## (01-12) HgSb2 surface [P-3m1]
r2SCAN+rVV10 results
remark: perhaps lowered by a distortion
γ_surf: 0.45 J/m²

## (13-1) Zn8In8SbP7S8 surface [P1]
r2SCAN meta-GGA results
γ_surf: 0.50 J/m²

## (120) Sr24Hf6O35Te surface [P1]
r2SCAN meta-GGA results
γ_surf: 0.73 J/m²

## (103) CaTi2Ir2 surface [I4/mmm]
r2SCAN+rVV10 results
γ_surf: 1.84 J/m²

## (10-2) ScV3O9 surface [P2_1/m]
r2SCAN meta-GGA results
γ_surf: 0.48 J/m²

## Pd8Ag [I4/mmm], (110) surface
r2SCAN meta-GGA results
γ_surf: 1.63 J/m²

## (02-21) Ni2Ga2Ge surface [P-3m1], no spin
r2SCAN meta-GGA results
γ_surf: 1.10 J/m²

## (021) PbTiO4 surface [P2/c]
r2SCAN meta-GGA results
γ_surf: 1.08 J/m²

## pyrochlore Lu2V2O7 [Fd-3m], (111) surface
r2SCAN meta-GGA results
γ_surf: 0.97 J/m²

## (001) BaBe2N2 surface [I4/mcm]
r2SCAN meta-GGA results
γ_surf: 0.84 J/m²

## (110) CuSn2As3 surface [Cc]
r2SCAN+rVV10 results
γ_surf: 0.78 J/m²

## (20-1) CaZn31O16Se16 surface [C2]
r2SCAN meta-GGA results
γ_surf: 0.66 J/m²

## (103) Mn2FeAl3 surface [P4/mmm]
r2SCAN meta-GGA results
γ_surf: 1.59 J/m²

## (104) SrRhPtSn2 surface [P4/nmm]
r2SCAN meta-GGA results
γ_surf: 1.03 J/m²

## (103) MgCdSi2P4 surface [I-4]
r2SCAN meta-GGA results
γ_surf: 0.99 J/m²

## (01-15) Ca2Al3Si surface [R-3m]
r2SCAN meta-GGA results
γ_surf: 0.94 J/m²

## (101) TiV2O6 surface [Cm]
r2SCAN+U results
γ_surf: 0.83 J/m²

## (211) Sc4As3 surface [I-43d]
r2SCAN meta-GGA results
γ_surf: 1.21 J/m²

## (10-17) In2BiTe surface [R-3m]
r2SCAN meta-GGA results
γ_surf: 0.30 J/m²

## HgTe (mercury telluride) [F-43m], (100) slab
r2SCAN meta-GGA results
γ_surf: 0.14 J/m²

## (10-10) Fe3AlSi2 surface [P-3m1], no spin
r2SCAN meta-GGA results
γ_surf: 2.88 J/m²

## (101) chalcopyrite silver gallium sulfide surface [I-42d]
DFT (PBEsol) results
γ_surf: 0.45 J/m²

## (121) defect chalcopyrite cadmium thiogallate surface [I-4]
r2SCAN meta-GGA results
γ_surf: 0.58 J/m²

## (10-11) Y18Cu6SnSi5S42 surface [R3]
r2SCAN meta-GGA results
γ_surf: 0.79 J/m²

## (10-10) Sc2InN surface [P6_3/mmc]
DFT (PBEsol) results
γ_surf: 1.30 J/m²

## (10-14) CaScGaO4 surface [R3m]
r2SCAN meta-GGA results
remark: may be polar
γ_surf: 0.87 J/m²

## (110) beta-barium orthotitanate surface
r2SCAN meta-GGA results
γ_surf: 0.69 J/m²

## (210) ScW2 surface [Fd-3m]
r2SCAN meta-GGA results
γ_surf: 2.70 J/m²

## (100) GdAg3Br6 surface [C2]
r2SCAN+rVV10 results
γ_surf: 0.29 J/m²

## (112) NiSc4O8 surface [Cmmm], no spin
r2SCAN+U+rVV10 results
γ_surf: 0.50 J/m²

## (100) HfTa2C surface [Cmmm]
r2SCAN+rVV10 results
γ_surf: 2.65 J/m²

## (110) half-Heusler titanium cobalt antimonide surface, no spin
r2SCAN meta-GGA results
γ_surf: 1.92 J/m²